Crystal; Space group; Case; Theory; Remark; Transition level above valence band (+1/-1) [eV]; Transition level below conduction band (+1/-1) [eV]; Transition level above valence band (-1/-3) [eV]; Transition level below conduction band (-1/-3) [eV]
DyBa2SbO6; Fm-3m; point defect Dy_Ba; DD-RSH-CAM; 4f levels left out; 5.27; 1.80; 5.57; 1.50